First-principles data

When rhombohedral K2Ti(IO3)6 (R-3) is calculated with r²SCAN, the per-atom electron population of the occupied O(2p) states is 4.9 and the oxygen 2p band centre (filled states only, valence band top at zero) is -2.29 eV.
When rhombohedral TiW(PO4)3 (R3c) is calculated with r²SCAN+U, the per-atom electron population of the occupied O(2p) states is 5.0 and the oxygen 2p band centre (filled states only, valence band top at zero) is -4.57 eV.
We ran r²SCAN on hexagonal Li3P (P63/mmc) and found that its per-atom electron population of the occupied P(3p) states is 4.9 and its phosphorus 3p band centre (filled states only, valence band top at zero) is -1.62 eV.
We ran r²SCAN on Ca2Ir4InSn3 (P-4m2) and found that its per-atom electron population of the occupied Sn(5s) states is 1.4, its band center ε_5s − EF of occupied Sn states is -8.15 eV, its per-atom electron population of the occupied Sn(5p) states is 2.9 and its band center ε_5p − EF of occupied Sn states is -3.61 eV.
When rhombohedral BaSr2Re2O9 (R-3m) is calculated with r²SCAN, the per-atom electron population of the occupied Ba(5p) states is 5.9, the band center ε_5p − EF of occupied Ba states is -12.29 eV, the per-atom electron population of the occupied Re(5d) states is 4.1, the band center ε_5d − EF of occupied Re states is -6.30 eV, the per-atom electron population of the occupied O(2p) states is 4.9 and the band center ε_2p − EF of occupied O states is -4.77 eV.
When Hg5S4Cl2 (Cm) is calculated with r²SCAN+rVV10, the per-atom electron population of the occupied Hg(5d) states is 9.9, the mercury 5d band centre (filled states only, valence band top at zero) is -6.23 eV, the per-atom electron population of the occupied S(3p) states is 5.0, the sulfur 3p band centre (filled states only, valence band top at zero) is -2.56 eV, the per-atom electron population of the occupied Cl(3p) states is 5.6 and the chlorine 3p band centre (filled states only, valence band top at zero) is -2.31 eV.
When hexagonal Ba2Pd6P3 (P-62m) is calculated with r²SCAN, the per-atom electron population of the occupied Ba(5p) states is 6.0, the band center ε_5p − EF of occupied Ba states is -13.10 eV, the per-atom electron population of the occupied Pd(4d) states is 9.3, the band center ε_4d − EF of occupied Pd states is -3.00 eV, the per-atom electron population of the occupied P(3p) states is 3.9 and the band center ε_3p − EF of occupied P states is -3.64 eV.
We ran r²SCAN on monoclinic InTaO3 (C2/m) and found that its per-atom electron population of the occupied O(2p) states is 4.9 and its oxygen 2p band centre (filled states only, valence band top at zero) is -3.88 eV.
We ran r²SCAN on tetragonal ScCuIn5 (P4/mmm) and found that its per-atom electron population of the occupied In(5p) states is 2.1 and its band center ε_5p − EF of occupied In states is -3.65 eV.
When orthorhombic V2O2(AsO4) (P212121) is calculated with r²SCAN+U, the per-atom electron population of the occupied V(3d) states is 3.0, the vanadium 3d band centre (filled states only, valence band top at zero) is -3.04 eV, the per-atom electron population of the occupied As(4s) states is 0.5, the arsenic 4s band centre (filled states only, valence band top at zero) is -10.64 eV, the per-atom electron population of the occupied As(4p) states is 1.1 and the arsenic 4p band centre (filled states only, valence band top at zero) is -6.93 eV.
We ran r²SCAN+rVV10 on rhombohedral AgHgTeI (R3m) and found that its per-atom electron population of the occupied Te(5p) states is 4.8, its tellurium 5p band centre (filled states only, valence band top at zero) is -2.34 eV, its per-atom electron population of the occupied I(5p) states is 5.5 and its iodine 5p band centre (filled states only, valence band top at zero) is -2.78 eV.
When rhombohedral Rb2TlScF6 (R-3) is calculated with r²SCAN, the per-atom electron population of the occupied Rb(4p) states is 6.0, the rubidium 4p band centre (filled states only, valence band top at zero) is -8.50 eV, the per-atom electron population of the occupied Tl(6s) states is 1.8, the thallium 6s band centre (filled states only, valence band top at zero) is -1.88 eV, the per-atom electron population of the occupied Tl(6p) states is 0.4 and the thallium 6p band centre (filled states only, valence band top at zero) is -3.18 eV.
When monoclinic CaMn2(PO4)2 (C2/c) is calculated with r²SCAN+U, the per-atom electron population of the occupied Mn(3d) states is 5.2, the manganese 3d band centre (filled states only, valence band top at zero) is -2.41 eV, the per-atom electron population of the occupied P(3p) states is 1.0, the phosphorus 3p band centre (filled states only, valence band top at zero) is -6.20 eV, the per-atom electron population of the occupied O(2p) states is 5.1 and the oxygen 2p band centre (filled states only, valence band top at zero) is -3.98 eV.
We ran r²SCAN on orthorhombic Fe2Pd2Pt (Immm) and found that its per-atom electron population of the occupied Fe(3d) states is 6.5, its band center ε_3d − EF of occupied Fe states is -3.59 eV, its per-atom electron population of the occupied Pd(4d) states is 9.3, its band center ε_4d − EF of occupied Pd states is -3.19 eV, its per-atom electron population of the occupied Pt(5d) states is 9.1 and its band center ε_5d − EF of occupied Pt states is -3.73 eV.
When monoclinic Bi2SbS4I (C2/m) is calculated with r²SCAN+rVV10, the per-atom electron population of the occupied Bi(6s) states is 2.0, the bismuth 6s band centre (filled states only, valence band top at zero) is -10.66 eV, the per-atom electron population of the occupied Bi(6p) states is 2.2, the per-atom electron population of the occupied Sb(5s) states is 1.9, the antimony 5s band centre (filled states only, valence band top at zero) is -8.19 eV and the per-atom electron population of the occupied Sb(5p) states is 2.3.
When monoclinic La3Au4Zn7 (C2/m) is calculated with r²SCAN, the per-atom electron population of the occupied La(5d) states is 2.7, the band center ε_5d − EF of occupied La states is -2.55 eV, the per-atom electron population of the occupied La(4f) states is 0.2, the band center ε_4f − EF of occupied La states is -1.92 eV, the per-atom electron population of the occupied Au(5d) states is 9.6 and the band center ε_5d − EF of occupied Au states is -5.01 eV.
We ran r²SCAN on Sc4Ru3Ge (R-3m) and found that its per-atom electron population of the occupied Sc(3d) states is 1.8, its band center ε_3d − EF of occupied Sc states is -2.09 eV, its per-atom electron population of the occupied Ru(4d) states is 7.5, its band center ε_4d − EF of occupied Ru states is -2.03 eV, its per-atom electron population of the occupied Ge(4s) states is 1.4 and its band center ε_4s − EF of occupied Ge states is -9.08 eV.
We ran r²SCAN on rhombohedral Ca3Ni7Ga2 (R-3m) and found that its per-atom electron population of the occupied Ni(3d) states is 9.0, its band center ε_3d − EF of occupied Ni states is -1.68 eV, its per-atom electron population of the occupied Ga(4s) states is 1.4, its band center ε_4s − EF of occupied Ga states is -6.91 eV, its per-atom electron population of the occupied Ga(4p) states is 2.6 and its band center ε_4p − EF of occupied Ga states is -3.56 eV.
When LiTlSrBr4 (P21/m) is calculated with r²SCAN+rVV10, the per-atom electron population of the occupied Tl(6s) states is 2.0, the thallium 6s band centre (filled states only, valence band top at zero) is -3.14 eV, the per-atom electron population of the occupied Tl(6p) states is 0.8, the per-atom electron population of the occupied Br(4p) states is 5.7 and the bromine 4p band centre (filled states only, valence band top at zero) is -1.27 eV.
When triclinic C8H18N10S2 (P-1) is calculated with r²SCAN+rVV10, the per-atom electron population of the occupied C(2p) states is 3.0, the carbon 2p band centre (filled states only, valence band top at zero) is -5.53 eV, the per-atom electron population of the occupied H(1s) states is 0.6, the hydrogen 1s band centre (filled states only, valence band top at zero) is -5.60 eV, the per-atom electron population of the occupied N(2p) states is 3.3 and the nitrogen 2p band centre (filled states only, valence band top at zero) is -3.80 eV.
We ran r²SCAN on cubic Sc12Co6Cu (Im-3) and found that its per-atom electron population of the occupied Sc(3d) states is 1.9, its band center ε_3d − EF of occupied Sc states is -1.46 eV, its per-atom electron population of the occupied Co(3d) states is 8.0, its band center ε_3d − EF of occupied Co states is -1.93 eV, its per-atom electron population of the occupied Cu(3d) states is 9.7 and its band center ε_3d − EF of occupied Cu states is -2.86 eV.
When Sr3MgAg3 (C2/m) is calculated with r²SCAN, the per-atom electron population of the occupied Ag(4d) states is 9.9 and the band center ε_4d − EF of occupied Ag states is -5.08 eV.
We ran r²SCAN+rVV10 on C10H3Cl6NO (P21) and found that its per-atom electron population of the occupied N(2p) states is 3.1, its nitrogen 2p band centre (filled states only, valence band top at zero) is -6.43 eV, its per-atom electron population of the occupied Cl(3p) states is 5.0 and its chlorine 3p band centre (filled states only, valence band top at zero) is -3.87 eV.
We ran r²SCAN on tetragonal SrMgPd2Al (I-4m2) and found that its per-atom electron population of the occupied Pd(4d) states is 9.6, its band center ε_4d − EF of occupied Pd states is -3.31 eV, its per-atom electron population of the occupied Al(3p) states is 2.5 and its band center ε_3p − EF of occupied Al states is -2.80 eV.
We ran r²SCAN on orthorhombic Y3Ni3Ga (Cmcm) and found that its per-atom electron population of the occupied Y(4d) states is 2.1, its band center ε_4d − EF of occupied Y states is -2.07 eV, its per-atom electron population of the occupied Ni(3d) states is 8.9, its band center ε_3d − EF of occupied Ni states is -1.96 eV, its per-atom electron population of the occupied Ga(4s) states is 1.2 and its band center ε_4s − EF of occupied Ga states is -6.96 eV.
We ran r²SCAN on hexagonal Nb4InB2S (P-6m2) and found that its per-atom electron population of the occupied B(2p) states is 2.4, its band center ε_2p − EF of occupied B states is -3.25 eV, its per-atom electron population of the occupied S(3p) states is 4.4 and its band center ε_3p − EF of occupied S states is -5.87 eV.
We ran r²SCAN on tetragonal Ti2RhIn (P4/mmm) and found that its per-atom electron population of the occupied Ti(3d) states is 2.8, its band center ε_3d − EF of occupied Ti states is -1.85 eV, its per-atom electron population of the occupied Rh(4d) states is 8.3, its band center ε_4d − EF of occupied Rh states is -3.30 eV, its per-atom electron population of the occupied In(5s) states is 1.1 and its band center ε_5s − EF of occupied In states is -6.30 eV.
We ran r²SCAN on tetragonal SnGeMoO6 (P42nm) and found that its per-atom electron population of the occupied Sn(5s) states is 0.6, its tin 5s band centre (filled states only, valence band top at zero) is -8.79 eV, its per-atom electron population of the occupied Sn(5p) states is 0.9, its tin 5p band centre (filled states only, valence band top at zero) is -6.49 eV, its per-atom electron population of the occupied Ge(4s) states is 0.6 and its germanium 4s band centre (filled states only, valence band top at zero) is -9.92 eV.
We ran r²SCAN on monoclinic TiNiPd (C2/m) and found that its per-atom electron population of the occupied Ti(3d) states is 2.8, its band center ε_3d − EF of occupied Ti states is -2.30 eV, its per-atom electron population of the occupied Ni(3d) states is 8.8, its band center ε_3d − EF of occupied Ni states is -1.95 eV, its per-atom electron population of the occupied Pd(4d) states is 9.3 and its band center ε_4d − EF of occupied Pd states is -3.45 eV.
When CsBaAsSe4 (P21/m) is calculated with r²SCAN+rVV10, the per-atom electron population of the occupied Cs(5p) states is 6.0, the cesium 5p band centre (filled states only, valence band top at zero) is -7.83 eV, the per-atom electron population of the occupied Ba(5p) states is 6.0, the barium 5p band centre (filled states only, valence band top at zero) is -12.29 eV, the per-atom electron population of the occupied As(4s) states is 1.5 and the arsenic 4s band centre (filled states only, valence band top at zero) is -12.45 eV.
We ran r²SCAN on orthorhombic Nb2P (Pmma) and found that its per-atom electron population of the occupied Nb(4d) states is 4.3, its band center ε_4d − EF of occupied Nb states is -2.86 eV, its per-atom electron population of the occupied P(3p) states is 3.5 and its band center ε_3p − EF of occupied P states is -5.03 eV.
When monoclinic EuGa2(SeO3)4 (P2/m) is calculated with r²SCAN, the per-atom electron population of the occupied Eu(5d) states is 0.7, the europium 5d band centre (filled states only, valence band top at zero) is -6.87 eV, the per-atom electron population of the occupied Eu(4f) states is 6.9, the europium 4f band centre (filled states only, valence band top at zero) is -0.14 eV, the per-atom electron population of the occupied Ga(4s) states is 0.5 and the gallium 4s band centre (filled states only, valence band top at zero) is -10.66 eV.